PBE gives Al2CS (#160) ((0001)-plane biaxial strain: -3.6%) a static permittivity of 11.1.